Calculations on Al$_2$Ba$_3$Ge$_2$ (Immm) (r2SCAN structure, axes a < b < c) with HSE06 + Boltzmann transport with a constant relaxation time (remark: the same calculation in r2SCAN missed its lab check on Hall coefficients for a constant mean free path; a component's sign depends on the scattering that is assumed; so anisotropic that a polycrystal's value can lie far from the mean) yield a normal Hall coefficient at 295 K (low field along a, negative for n-type conduction) of 42.1 ×10⁻¹⁰ m³/C, an initial slope dρ_H/dB of the ordinary Hall resistivity for B ∥ b at 295 K (negative if electron-like) of -8.37 ×10⁻¹⁰ m³/C, a low-field ordinary Hall coefficient R$_H$ at 295 K for B ∥ c of 4.77 ×10⁻¹⁰ m³/C and an orientation-averaged normal Hall coefficient at 295 K (low field, negative for n-type conduction) of 12.8 ×10⁻¹⁰ m³/C.
With PBEsol + Boltzmann transport with a constant relaxation time, we obtain for Zr4Al3 (P6/mmm) (r2SCAN structure) (remark: the same calculation in r2SCAN missed its lab check on Hall coefficients for a constant mean free path; may not be converged) a normal Hall coefficient at 295 K (low field along a, negative for n-type conduction) of 2.07 ×10⁻¹⁰ m³/C, a low-field ordinary Hall coefficient R$_H$ at 295 K for B ∥ c of 8.19 ×10⁻¹⁰ m³/C and an orientation-averaged normal Hall coefficient at 295 K (low field, negative for n-type conduction) of 4.11 ×10⁻¹⁰ m³/C.
With LAK + Boltzmann transport with a constant mean free path, we obtain for In$_4$Sr (I4/mmm) (r2SCAN structure) (remark: the same calculation in r2SCAN missed its lab check; so anisotropic that a polycrystal's value can lie far from the mean) a normal Hall coefficient at 295 K (low field along a, negative for n-type conduction) of 7.79 ×10⁻¹⁰ m³/C, a low-field ordinary Hall coefficient R$_H$ at 295 K for B ∥ c of 13.3 ×10⁻¹⁰ m³/C and an orientation-averaged normal Hall coefficient at 295 K (low field, negative for n-type conduction) of 9.63 ×10⁻¹⁰ m³/C.
Calculations on kingstonite (Rh$_3$S$_4$) (r2SCAN structure, axes c < a < b) with PBEsol + Boltzmann transport with a constant relaxation time (remark: the same calculation in r2SCAN missed its lab check on Hall coefficients for a constant mean free path; the mean Hall coefficient's sign depends on the scattering that is assumed) yield an orientation-averaged normal Hall coefficient at 295 K (low field, negative for n-type conduction) of -0.516 ×10⁻¹⁰ m³/C.
With r2SCAN + Boltzmann transport with electron-phonon scattering, we obtain for AlB2-type ScB$_2$ (remark: this method missed its lab check on Hall coefficients for a constant mean free path) a normal Hall coefficient at 295 K (low field along a, negative for n-type conduction) of 1.11 ×10⁻¹⁰ m³/C, a low-field ordinary Hall coefficient R$_H$ at 295 K for B ∥ c of -0.563 ×10⁻¹⁰ m³/C, an orientation-averaged normal Hall coefficient at 295 K (low field, negative for n-type conduction) of 0.551 ×10⁻¹⁰ m³/C and a phonon-limited μ$_H$ at 295 K (from directional averages) of 6.5 cm² V⁻¹ s⁻¹.
With r2SCAN + Boltzmann transport with a constant relaxation time, we obtain for PdH (Fm-3m) (r2SCAN structure) (remark: this method missed its lab check on Hall coefficients for a constant mean free path; the lattice has imaginary phonons at 295 K in one or more functionals) an ordinary Hall coefficient for ω$_{cτ}$ ≪ 1 at 295 K (R$_H$ < 0 for electrons) of -0.737 ×10⁻¹⁰ m³/C.
Calculations on θ-CuGa2 (P4/mmm) (r2SCAN structure) with PBEsol + Boltzmann transport with a constant mean free path (remark: the same calculation in r2SCAN missed its lab check; a component's sign depends on the scattering that is assumed) yield a normal Hall coefficient at 295 K (low field along a, negative for n-type conduction) of -0.314 ×10⁻¹⁰ m³/C, a low-field ordinary Hall coefficient R$_H$ at 295 K for B ∥ c of 0.468 ×10⁻¹⁰ m³/C and an orientation-averaged normal Hall coefficient at 295 K (low field, negative for n-type conduction) of -0.053 ×10⁻¹⁰ m³/C.
Calculations on A7 P (R-3m) (r2SCAN structure) with r2SCAN + Boltzmann transport with a constant mean free path (remark: this method missed its lab check; without dispersion, so weakly bound layers or chains may lie too far apart; the mean Hall coefficient's sign depends on the scattering that is assumed; the bands' parts of the mean Hall coefficient nearly cancel, so unequal scattering could change even its sign) yield a normal Hall coefficient at 295 K (low field along a, negative for n-type conduction) of -1.29 ×10⁻¹⁰ m³/C, a low-field ordinary Hall coefficient R$_H$ at 295 K for B ∥ c of -10.4 ×10⁻¹⁰ m³/C and an orientation-averaged normal Hall coefficient at 295 K (low field, negative for n-type conduction) of -4.33 ×10⁻¹⁰ m³/C.
Calculations on 1T-HfTe$_2$ (P-3m1) with PBEsol + Boltzmann transport with electron-phonon scattering (remark: the same calculation in r2SCAN missed its lab check on Hall coefficients for a constant mean free path; without dispersion, so weakly bound layers or chains may lie too far apart; it has a gap, or nearly one, in some functional, so may be no metal; the lattice has imaginary phonons at 295 K in one or more functionals; so anisotropic that a polycrystal's value can lie far from the mean; the phonons aren't converged) yield a normal Hall coefficient at 295 K (low field along a, negative for n-type conduction) of 11.5 ×10⁻¹⁰ m³/C, a low-field ordinary Hall coefficient R$_H$ at 295 K for B ∥ c of 5.32 ×10⁻¹⁰ m³/C, an orientation-averaged normal Hall coefficient at 295 K (low field, negative for n-type conduction) of 9.42 ×10⁻¹⁰ m³/C and a phonon-limited μ$_H$ at 295 K (from directional averages) of 15 cm² V⁻¹ s⁻¹.
Calculations on Pt$_3$Nb$_5$O (P6$_3$/mcm) (r2SCAN structure) with HSE06 + Boltzmann transport with a constant mean free path (remark: the same calculation in r2SCAN missed its lab check; the mean Hall coefficient's sign depends on the scattering that is assumed; may not be converged; so anisotropic that a polycrystal's value can lie far from the mean) yield a normal Hall coefficient at 295 K (low field along a, negative for n-type conduction) of 9.65 ×10⁻¹⁰ m³/C, a low-field ordinary Hall coefficient R$_H$ at 295 K for B ∥ c of 8.48 ×10⁻¹⁰ m³/C and an orientation-averaged normal Hall coefficient at 295 K (low field, negative for n-type conduction) of 9.26 ×10⁻¹⁰ m³/C.
Calculations on RhLaAs (I4$_1$md) (r2SCAN structure) with PBEsol + Boltzmann transport with a constant relaxation time (remark: the same calculation in r2SCAN missed its lab check on Hall coefficients for a constant mean free path; a component's sign depends on the scattering that is assumed) yield a normal Hall coefficient at 295 K (low field along a, negative for n-type conduction) of 3.49 ×10⁻¹⁰ m³/C, a low-field ordinary Hall coefficient R$_H$ at 295 K for B ∥ c of -1.03 ×10⁻¹⁰ m³/C and an orientation-averaged normal Hall coefficient at 295 K (low field, negative for n-type conduction) of 1.98 ×10⁻¹⁰ m³/C.
Calculations on ReZrSi (P-62m) (r2SCAN structure) with HSE06 + Boltzmann transport with a constant relaxation time (remark: the same calculation in r2SCAN missed its lab check on Hall coefficients for a constant mean free path; so anisotropic that a polycrystal's value can lie far from the mean) yield a normal Hall coefficient at 295 K (low field along a, negative for n-type conduction) of 10.7 ×10⁻¹⁰ m³/C, a low-field ordinary Hall coefficient R$_H$ at 295 K for B ∥ c of 23.7 ×10⁻¹⁰ m³/C and an orientation-averaged normal Hall coefficient at 295 K (low field, negative for n-type conduction) of 15.1 ×10⁻¹⁰ m³/C.